* CH3CHCHC(CH3)O on the mixed aluminum/nickel-terminated NiAl (110) surface: optB88-vdW//rev-vdW-DF2 (remark: the same calculation in rev-vdW-DF2 missed its lab check on binding energies) harmonic free energy of adsorption at 10 Pa (200 °C) 0.16 eV, harmonic free energy of adsorption at 10 Pa (300 °C) 0.47 eV, harmonic free energy of adsorption at 10 Pa (400 °C) 0.77 eV
* GaAs in F-43m, interstitial Na at the extrinsic stacking fault on (111), charge +1: r2SCAN (VASP) (remark: not checked against measurements; uncertain by about 0.005 eV from the potential step across the fault) segregation energy (on the lowest site in or beside the fault, negative if bound, from the side of the polar fault on which the guest's energy is lower) -0.435 eV
* the gas-phase insertion TaI5 + SiH2 → Ta(SiH2I)I4: CCSD(T)//ωB97X-D3(BJ) (remark: the same calculation in ωB97M-V missed its lab check on transition metals' reaction enthalpies; the bond is only partly broken in the product) reaction enthalpy at 298 K -228.1 kJ/mol
* the gas-phase dissociative electron attachment e⁻ + TiH(NHMe)3 → TiH(NHMe)2 + NHMe⁻: PBE0-D3(BJ)//ωB97X-D3(BJ) (remark: not checked against measurements) thermochemical threshold energy at 0 K 3.23 eV
* partially Cl-substituted Si(100)-(2×1) with one OH and one H per dimer and all OH on the same side of the row, 0.8 OH nm⁻² exchanged for Cl, 1.18 nm² surface cell: r2SCAN+rVV10 (remark: this method missed its lab check on level shifts) shift of the vacuum level from the unmodified surface (against the potential deep in the slab) 0.39 eV
* amorphous HfO2 with 6.7 OH/nm², bis(cyclopentadienyl)dimethylhafnium adsorbed on a full inhibitor layer of butanethiol (bound by BuSH + OH* → C4H9S* + H2O; 3.3 per nm²), 1.19 nm² surface unit cell, gas-phase pressure of 10 Pa: transition-state theory on optB88-vdW//r2SCAN+rVV10 (remark: not checked against measurements; one patch of a glass that a learned potential made; with estimated vibrations) log10 of the equilibrium fractional coverage by the intact molecule, ignoring reactions (250 °C) -5.8
* gas-phase reaction Pd(PF3)3 → Pd(PF3)2 + PF3: a collision-limit estimate on ωB97M(2)//PBE0-D3(BJ) (remark: not checked against measurements) log10 of an upper bound on the high-pressure rate constant in s⁻¹ (200 °C) 6.4, log10 of an upper bound on the high-pressure rate constant in s⁻¹ (300 °C) 8.4, log10 of an upper bound on the high-pressure rate constant in s⁻¹ (400 °C) 9.8
* amorphous Si2N2O with 1.7 NH2, 3.4 OH and 3.4 NH per nm², band of the symmetric N-H stretch of NH2 bonded to Si (2 modes per cell), 1.2 nm² cell: DFT (PBEsol) (remark: not checked against measurements; one small patch, and a learned potential made the glass) infrared intensity (per cell, field normal to the surface) 23 km/mol